Computed values

PBE predicts that Sn2GeSi (R3m) (+2.4% biaxial strain in the (0001) plane) has a strain along the (0001) plane normal of -1.074 %.